| Compound | Case | Theory | Remark | Result |
|---|---|---|---|---|
| the reaction cyclo[C(CHO)CHCHCHCH]* + O* → cyclo[C(CO)CHCHCHCH]* + OH* on Rh(100) | - | harmonic transition-state theory on RPBE//rev-vdW-DF2 | - | log10 of the forward rate constant in s⁻¹ (200 °C, per site at unit coverages) 3.9; log10 of the forward rate constant in s⁻¹ (300 °C, per site at unit coverages) 5.4; log10 of the forward rate constant in s⁻¹ (400 °C, per site at unit coverages) 6.4; log10 of the backward rate constant in s⁻¹ (300 °C, per site at unit coverages) 2.7 |
| reaction Ir(CH2CHCHCH2)(Cp)* → Ir(CH2CHCCH2)(Cp)* + H* on Ir(211) precovered with 7.7 O per nm² | A = 1.82 nm² | harmonic transition-state theory on rev-vdW-DF2 | this method missed its lab check on clean surfaces' barriers; the barrier may be too high, as the path starts above the reactants' lowest state; may be too fast, as any rise to the separated fragments isn't counted | log10 of the forward rate constant in s⁻¹ (200 °C) -0.6; log10 of the forward rate constant in s⁻¹ (300 °C) 1.7; log10 of the forward rate constant in s⁻¹ (400 °C) 3.4; log10 of the reaction probability per collision from the gas (300 °C, if the layer doesn't block it) 0.0 |
| the reaction CH3CHCH* → CH3CCH* + H* on Al-terminated NiAl(100) | - | harmonic transition-state theory on RPBE//rev-vdW-DF2 | - | log10 of the forward rate constant in s⁻¹ (200 °C) 9.8; log10 of the forward rate constant in s⁻¹ (300 °C) 10.4; log10 of the forward rate constant in s⁻¹ (400 °C) 10.9; log10 of the backward rate constant in s⁻¹ (300 °C, per site at unit coverages) 6.3 |
| reaction Hf(MeCp)(NH)* → Hf(MeCp)* + NH* on Hf/N-terminated HfN(100) | - | harmonic transition-state theory on r2SCAN+rVV10//rev-vdW-DF2 | the same calculation in rev-vdW-DF2 missed its lab check on barriers | log10 of the forward rate constant in s⁻¹ (200 °C) -13.0; log10 of the forward rate constant in s⁻¹ (300 °C) -8.5; log10 of the forward rate constant in s⁻¹ (400 °C) -5.4; log10 of the backward rate constant in s⁻¹ (300 °C, per site at unit coverages) 8.0 |
| reaction Mo(PhEt)2* → Mo(PhEt)* + PhEt* on Mo(111) | PhEt: ethylbenzene | harmonic transition-state theory on optB88-vdW//rev-vdW-DF2 | the same calculation in rev-vdW-DF2 missed its lab check on barriers; an adsorbate's ring lies on the surface, and has nearly left its metal | log10 of the forward rate constant in s⁻¹ (200 °C) 11.5; log10 of the forward rate constant in s⁻¹ (300 °C) 11.7; log10 of the forward rate constant in s⁻¹ (400 °C) 11.9 |
| MoOCl$_{4}$* dissociation to MoOCl$_{3}$* + Cl* on the (112) face of Si-terminated tetragonal MoSi$_{2}$ carrying 6.5 CH$_{3}$ per nm² | A = 1.24 nm² | harmonic transition-state theory on rev-vdW-DF2 | this method missed its lab check on clean surfaces' barriers; the surface itself rearranges; the layer rearranges into a higher form than its reference, and a lower one may exist; an adsorbed state may be short-lived; the layer has a lower arrangement that the search missed; the barrier may be too high, as the path starts above the reactants' lowest state; may include a further rebuilding of the surface; may be too fast, as any rise to the separated fragments isn't counted | log10 of the forward rate constant in s⁻¹ (200 °C) 6.1; log10 of the forward rate constant in s⁻¹ (300 °C) 7.2; log10 of the forward rate constant in s⁻¹ (400 °C) 8.0 |
| reaction Rh(CH$_{2}$CHCH$_{2}$)(CO)$_{2}$* → Rh(CO)$_{2}$* + CH$_{2}$CHCH$_{2}$* on Si-terminated MnP-type RhSi(011) (b < a < c) with 12.6 Si per nm² preadsorbed | A = 1.58 nm² | harmonic transition-state theory on rev-vdW-DF2 | this method missed its lab check on clean surfaces' barriers; an adsorbed state may be short-lived; the search may have missed a lower arrangement of the layer; may be too fast, as any rise to the separated fragments isn't counted | log10 of the forward rate constant in s⁻¹ (200 °C) 11.0; log10 of the forward rate constant in s⁻¹ (300 °C) 11.6; log10 of the forward rate constant in s⁻¹ (400 °C) 12.0 |
| CH$_{3}$C(CH$_{2}$)(CH$_{3}$)NH$_{2}$(a) → CH$_{3}$C(CH)(CH$_{3}$)NH$_{2}$(a) + H(a) on the Co(0001) facet | - | harmonic transition-state theory on RPBE//rev-vdW-DF2 | - | log10 of the forward rate constant in s⁻¹ (200 °C) 8.7; log10 of the forward rate constant in s⁻¹ (300 °C) 9.5; log10 of the forward rate constant in s⁻¹ (400 °C) 10.1; log10 of the backward rate constant in s⁻¹ (300 °C, per site at unit coverages) 7.5 |
| reaction Ru(tmm)(CO)3* → Ru(tmm)(CO)2* + CO* on Al-terminated RuAl(100) precovered with 5.0 C2H5 per nm² | 1.61 nm² cell, tmm: trimethylenemethane | harmonic transition-state theory on RPBE//rev-vdW-DF2 | DFT didn't follow the whole path; may be too fast, as any rise to the separated fragments isn't counted; the reactant is unbound in this method, so this means little | log10 of the forward rate constant in s⁻¹ (200 °C) -37.5; log10 of the forward rate constant in s⁻¹ (300 °C) -29.3; log10 of the forward rate constant in s⁻¹ (400 °C) -23.5 |
| the reaction Rh(acac)3* → Rh(CH3C(O)CC(CH3)O)(acac)2* + H* on Al/Rh-terminated RhAl(110) | acac: acetylacetonate | harmonic transition-state theory on optB88-vdW//rev-vdW-DF2 | the same calculation in rev-vdW-DF2 missed its lab check on barriers; the barrier may be far too high, as the path may not begin at the reactant's lowest pose | log10 of the forward rate constant in s⁻¹ (200 °C) 1.3; log10 of the forward rate constant in s⁻¹ (300 °C) 3.5; log10 of the forward rate constant in s⁻¹ (400 °C) 5.0; log10 of the reaction probability per collision from the gas (300 °C) -4.8 |
| Al(N(CH$_{3}$)$_{2}$)F* → Al(N(CH$_{3}$)$_{2}$)* + F* on Al-terminated Ni$_{2}$Al$_{3}$(10$\bar{1}$1) | - | harmonic transition-state theory on rev-vdW-DF2 | this method missed its lab check on barriers | log10 of the forward rate constant in s⁻¹ (200 °C) 5.1; log10 of the forward rate constant in s⁻¹ (300 °C) 6.3; log10 of the forward rate constant in s⁻¹ (400 °C) 7.2; log10 of the backward rate constant in s⁻¹ (300 °C, per site at unit coverages) 7.4 |
| reaction ZrCp2Cl2* + AlH3* → ZrCp2Cl* + AlH3Cl* on Al-terminated D023-ZrAl3(110) | - | harmonic transition-state theory on r2SCAN+rVV10//rev-vdW-DF2 | the same calculation in rev-vdW-DF2 missed its lab check on barriers | log10 of the forward rate constant in s⁻¹ (200 °C, per site at unit coverages) 5.5; log10 of the forward rate constant in s⁻¹ (300 °C, per site at unit coverages) 6.5; log10 of the forward rate constant in s⁻¹ (400 °C, per site at unit coverages) 7.3; log10 of the backward rate constant in s⁻¹ (300 °C, per site at unit coverages) 5.6 |
| the reaction CH3CHCH2* → CH3CHCH* + H* on Si-terminated Mo5Si3(110) | - | harmonic transition-state theory on RPBE//rev-vdW-DF2 | - | log10 of the forward rate constant in s⁻¹ (200 °C) 4.6; log10 of the forward rate constant in s⁻¹ (300 °C) 6.0; log10 of the forward rate constant in s⁻¹ (400 °C) 7.0; log10 of the backward rate constant in s⁻¹ (300 °C, per site at unit coverages) 7.5; log10 of the reaction probability per collision from the gas (300 °C) -6.1 |
| HCN* → CH* + N* on Si-terminated tetragonal WSi$_{2}$(112) with 12.1 N/nm² preadsorbed | A = 1.24 nm² | harmonic transition-state theory on rev-vdW-DF2 | this method missed its lab check on clean surfaces' barriers; the surface itself rearranges; the layer rearranges into a lower form than its reference; the layer has a lower arrangement that the search missed; the barrier may be too high, as the path starts above the reactants' lowest state; the saddle has no imaginary mode on a rigid slab; counts from the reactant's rearranged layer; the top may be too high, as its layer is in a higher form than the reactant's; may include a further rebuilding of the surface; a lower path, on which other bonds change too, may exist; the barrier may be too low, as DFT didn't follow the whole path | log10 of the forward rate constant in s⁻¹ (200 °C) -6.6; log10 of the forward rate constant in s⁻¹ (300 °C) -3.2; log10 of the forward rate constant in s⁻¹ (400 °C) -0.8 |
| dissociation of adsorbed CHOH into adsorbed COH and H on Si/Ti-terminated C54 TiSi$_{2}$(131) (a < b < c setting) | - | harmonic transition-state theory on rev-vdW-DF2 | this method missed its lab check on barriers | log10 of the forward rate constant in s⁻¹ (200 °C) 5.0; log10 of the forward rate constant in s⁻¹ (300 °C) 6.4; log10 of the forward rate constant in s⁻¹ (400 °C) 7.4; log10 of the backward rate constant in s⁻¹ (300 °C, per site at unit coverages) 8.6 |
| the reaction AlH3(N(CH3)3)* → AlH3* + N(CH3)3* on Al/Co-terminated CoAl(110) precovered with 6.6 Cl per nm² | 0.91 nm² cell | harmonic transition-state theory on r2SCAN+rVV10//rev-vdW-DF2 | the same calculation in rev-vdW-DF2 missed its lab check on clean surfaces' barriers; the layer rearranges into a higher form than its reference, and a lower one may exist; no saddle was found on the path; the slab's lower magnetic state isn't used; may be too fast, as any rise to the separated fragments isn't counted | log10 of the forward rate constant in s⁻¹ (200 °C) 4.9; log10 of the forward rate constant in s⁻¹ (300 °C) 6.9; log10 of the forward rate constant in s⁻¹ (400 °C) 8.3 |